{"formula": "cubic ordered Mg₀.₂₅Cd₀.₇₅S", "sg": "P-43m", "xc": "r²SCAN, of the electrons alone, at long wavelengths", "birefringence": 0.000, "refractive index": 2.223}
{"formula": "trigonal TiNb₂O₆", "sg": "P321", "xc": "PBEsol+U, of the electrons alone, at long wavelengths", "birefringence": 0.103, "refractive index": 2.665}
{"formula": "Sr3Fe3SbSi2O14", "sg": "P321", "xc": "HSE06, on the structure from r²SCAN+U, of the electrons alone, at long wavelengths", "birefringence": 0.043, "refractive index": 1.824}
{"formula": "monoclinic MnPdO₄", "sg": "P2₁/c", "xc": "PBEsol+U, on the structure from r²SCAN, of the electrons alone, at long wavelengths", "birefringence": 0.245, "refractive index": 4.643}
{"formula": "monoclinic Zn₂AuF₅", "sg": "C2/c", "xc": "r²SCAN0, of the electrons alone, at long wavelengths", "birefringence": 0.019, "refractive index": 1.595}
{"formula": "gamma-Bi₂Sn₂O₇", "xc": "r²SCANh, of the electrons alone, at long wavelengths", "birefringence": 0.000, "refractive index": 2.264}
{"formula": "orthorhombic ZrSnO₄", "sg": "Cmmm", "xc": "HSE06, of the electrons alone, at long wavelengths", "birefringence": 0.135, "refractive index": 2.018}
{"formula": "orthorhombic ZnBeO₂", "sg": "Pna2₁", "xc": "HSEsol, of the electrons alone, at long wavelengths", "birefringence": 0.028, "refractive index": 1.842}
{"formula": "tetragonal Zn₂SiS₄", "sg": "I-42m", "xc": "r²SCANh, of the electrons alone, at long wavelengths", "birefringence": 0.015, "refractive index": 2.218}
{"formula": "trigonal Ti₂SnO₆", "sg": "P-31m", "xc": "r²SCAN, of the electrons alone, at long wavelengths", "birefringence": 0.273, "refractive index": 2.378}
{"formula": "orthorhombic MgZn₂Se₃", "sg": "Cmc2₁", "xc": "HSEsol, of the electrons alone, at long wavelengths", "birefringence": 0.027, "refractive index": 2.318}
{"formula": "orthorhombic Pb₂PtO₄", "sg": "Pbam", "xc": "r²SCANh, of the electrons alone, at long wavelengths", "birefringence": 0.177, "refractive index": 2.449}
{"formula": "monoclinic Mg₂Ge₃O₈", "sg": "C2/m", "xc": "HSE06, of the electrons alone, at long wavelengths", "birefringence": 0.138, "refractive index": 1.784}
{"formula": "Bi2TiO5", "sg": "Cmc21", "xc": "HSE06, of the electrons alone, at long wavelengths", "birefringence": 0.025, "refractive index": 2.148}
{"formula": "rhombohedral BaAl₂Sb₂O₇", "sg": "R32", "xc": "HSE06, of the electrons alone, at long wavelengths", "birefringence": 0.106, "refractive index": 1.766}
{"formula": "orthorhombic ordered Hf₀.₅Ti₀.₅O₂", "sg": "P2₁2₁2", "xc": "r²SCANh, of the electrons alone, at long wavelengths", "birefringence": 0.108, "refractive index": 2.273, "measured": "Hf0.5Ti0.5O2 (orthorhombic, Pbcn): refractive index = 2.2 (film, at 550 nm, annealed, XPS Hf:Ti 0.38:0.62)"}